Computed values

formula; space group; case; method; remark; result
Ga2Pt4TaSc; P-6m2; at 9 GPa; DFT-r2SCAN; -; density of states N(E) averaged over approximately E_F ± 0.2 eV 0.403 states/eV per atom
Al2MoTi3; Cmmm; -; r2SCAN+SOC; -; density of states N(E) averaged over approximately E_F ± 0.2 eV 0.364 states/eV per atom
ordered Sr0.8Ba0.2S; I4/m; -; MS-PBEl; doubtful: it includes the strain energy of another functional's geometry; ΔE_f -2.2 eV/atom
NaSrRhF6; P312; +2.4% biaxial strain in the (0001) plane; DD-RSH-CAM; -; calculated direct gap E_g,dir 9.373 eV
Mn2VSi; P4/mmm; -1.5% (001) biaxial strain; vdW-DF2; -; calculated VBM–CBM gap 0.0 eV
AlHg2CuSe4; Cm; +2% axial strain in the [001] direction; SG4; -; "energy relative to the unstrained structure 1.291 meV atom⁻¹; uniaxial stress (tension positive) 0.803 GPa"
MnGeBr4; C2/m; -; r2SCAN+rVV10; -; average Br-site bond length (3 nearest neighbors) 2.746 Å
chalcopyrite zinc tin phosphide; I-42d; -1% (001) biaxial strain; DFT-PBEsol; -; "median energy of optical excitations 3.786 eV; energy relative to the unstrained structure 1.621 meV atom⁻¹; average of the two in-plane principal stresses (tension taken as positive) -1.125 GPa"
Sn2SbTe2Se; Pm; -; DFT-HSE06; -; density of states N(E) averaged over approximately E_F ± 0.4 eV 0.182 states/eV per atom
MnCr3Se8; R-3m; -; PBEsol+DMFT; -; "largest lasting magnetic moment of any d shell in the paramagnetic regime 3.087 μ_B; largest equal-time local magnetic moment of any d shell 3.332 μ_B"
Sc2PBi; P63/mmc; -; DFT-r2SCAN; -; ΔE_f -1.3 eV/atom
Al5ScB2N8; P3m1; -; DFT-HSE06; -; calculated direct gap E_g,dir 3.450 eV
ThSi2-type yttrium disilicide; I41/amd; -; DFT-HSE06; -; density of states N(E) averaged over approximately E_F ± 0.4 eV 0.354 states/eV per atom
Ni4Pt4Mn3; Immm; -2.25% biaxial (001) strain at constant perpendicular cell length; DFT-PBEsol; not the ground state; net spin moment 0.8 μ_B/atom
AlCo5; P4/mmm; -; PBEsol+DMFT; -; "largest lasting magnetic moment of any d shell in the paramagnetic regime 0.909 μ_B; largest equal-time local magnetic moment of any d shell 1.664 μ_B; QP mass enhancement 2.345"
ZnCd2Mg3S6; P-4m2; -; BEEF-vdW; -; cell volume per atom 24 Å³ per atom
AgCd2GaSe4; Cm; +2% biaxial strain in the (010) plane, other dimensions held; SevenNet-0+D3(BJ) (machine-learned potential); -; "energy relative to the unstrained structure 6.862 meV atom⁻¹; average of the two in-plane principal stresses (tension taken as positive) 1.955 GPa"
AuRb5O2Se; P4/mmm; -; DFT-r2SCAN; -; "arithmetic mean of the Voigt and Reuss shear moduli 10.69 GPa; Young's modulus (Voigt–Reuss–Hill average) 27.93 GPa; elastic stiffness constant C11 44.25 GPa; elastic stiffness constant C12 7.82 GPa; elastic stiffness constant C13 13.85 GPa"
Ir2PtNiSi4; Amm2; -; OFR2; doubtful: it includes the strain energy of another functional's geometry; ΔE_f -0.5 eV/atom
TiAl3-type InPd3; -; -; SOGGA; -; cell volume per atom 15 Å³ per atom
CrRu3Ta2N6; C2/m; -; DFT-r2SCAN; -; "mass density 11.06 g/cm^3; average distance from each atom to its closest neighbor 2.086 Å; a-axis lattice constant 15.14 Å; unit-cell edge length b 2.938 Å; c 5.407 Å; conventional unit-cell parameter β 90.12 deg"
Be2SnCdTe4; C2; -; DFT-PBEsol; -; cell volume per atom 28 Å³ per atom
GaAgU; P63/mmc; -; WC; -; "density of states N(E) averaged over approximately E_F ± 0.2 eV 1.379 states/eV per atom; spin polarization P close to the Fermi level 49.84 %; highest spin moment of any atom 2.241 μ_B"
GdAgSe2; I41md; at 6 GPa; DFT-HSE06; -; highest spin moment of any atom 6.859 μ_B